crystal & space group & functional & result \\
\hline
Bi2SiS5 & C2/c & r²SCAN+rVV10 & density 5.10 g/cm³; energy above competing phases 42 meV/atom; cohesive energy 3.69 eV/atom \\
Fe8Rh3Pd & P4/mmm & r2SCAN & density 9.21 g/cm³; energy above competing phases 24 meV/atom; cohesive energy 4.96 eV/atom; states at Fermi level 0.60 per eV per atom \\
BaCo4N2 & Cmmm & r2SCAN & density 7.63 g/cm³; energy above competing phases 199 meV/atom; cohesive energy 4.45 eV/atom; states at Fermi level 0.56 per eV per atom \\
MgSb5 & P-3m1 & r²SCAN+rVV10 & density 6.01 g/cm³; energy above competing phases 28 meV/atom; cohesive energy 2.74 eV/atom; states at Fermi level 0.20 per eV per atom \\
Rh2Al2Bi & P3m1 & r²SCAN+rVV10 & density 8.90 g/cm³; energy above competing phases 39 meV/atom; cohesive energy 5.22 eV/atom; states at Fermi level 0.26 per eV per atom \\
CoAg6Sn & P4/nmm & r2SCAN & density 9.77 g/cm³; energy above competing phases 60 meV/atom; cohesive energy 3.09 eV/atom; states at Fermi level 0.37 per eV per atom \\
Fe2SBr2 & P21/m & r²SCAN+rVV10 & density 4.43 g/cm³; energy above competing phases 24 meV/atom; cohesive energy 3.79 eV/atom \\
orthorhombic LaTiO3 & Pnma & r²SCAN+U & density 6.18 g/cm³; energy above competing phases -69 meV/atom \\
BaSr2MnPHF4 & R3m & r2SCAN & density 4.34 g/cm³; energy above competing phases 59 meV/atom; cohesive energy 4.66 eV/atom \\
LaYIrO5 & C2/m & r2SCAN & density 7.05 g/cm³; energy above competing phases 76 meV/atom; cohesive energy 6.35 eV/atom \\
Sr5As2S2 & Pnma & r2SCAN & density 3.92 g/cm³; energy above competing phases 44 meV/atom; cohesive energy 4.09 eV/atom \\
SrAgAl & Pmmn & r2SCAN & density 4.62 g/cm³; cohesive energy 2.99 eV/atom; states at Fermi level 0.685 per eV per atom \\
MnGeBO5 & P-1 & r²SCAN+U & density 4.87 g/cm³; energy above competing phases 76 meV/atom \\
YGaO3 & C2/c & r2SCAN & density 5.15 g/cm³; cohesive energy 6.07 eV/atom \\
ZnRh2SiS6 & P41212 & r²SCAN+rVV10 & density 4.62 g/cm³; energy above competing phases -1 meV/atom; cohesive energy 4.41 eV/atom \\
Nb4Si3 & P21/c & r2SCAN & density 6.84 g/cm³; energy above competing phases 33 meV/atom; cohesive energy 6.34 eV/atom; states at Fermi level 0.50 per eV per atom \\